## LaAu4Zn2 (I4/mmm)
r2SCAN results
field gradient Vzz (Au): 14.7 ×10²¹ V/m²
field gradient's asymmetry (Au): 0.41

## Na₃OsN₃ (Cmcm)
r2SCAN results
field gradient Vzz (Os): 64.2 ×10²¹ V/m²
field gradient's asymmetry (Os): 0.15
quadrupole coupling size (Os): 1335 MHz
highest NQR line (Os): 670 MHz

## YIr4In (F-43m)
r2SCAN results
field gradient Vzz (Ir): -19.3 ×10²¹ V/m²
field gradient's asymmetry (Ir): 0.00
quadrupole coupling size (Ir): 382 MHz
highest NQR line (Ir): 191 MHz

## Sc5Ni2Pt (I4/mcm)
r2SCAN results
field gradient Vzz (Pt): -7.10 ×10²¹ V/m²
field gradient's asymmetry (Pt): 0.00

## Li₂PtAl₂ (R-3m)
r2SCAN results
field gradient Vzz (Pt): 10.5 ×10²¹ V/m²
field gradient's asymmetry (Pt): 0.00

## ScAuAl2 (Cmcm)
r2SCAN results
field gradient Vzz (Au): 13.6 ×10²¹ V/m²
field gradient's asymmetry (Au): 0.22

## Y₅AgAu₂ (I4/mcm)
r2SCAN results
field gradient Vzz (Au): 21.4 ×10²¹ V/m²
field gradient's asymmetry (Au): 0.41
quadrupole coupling size (Au): 284 MHz
highest NQR line (Au): 146 MHz

## La₃MgIr (P-1)
r2SCAN results
field gradient Vzz (Ir): 27.2 ×10²¹ V/m²
field gradient's asymmetry (Ir): 0.85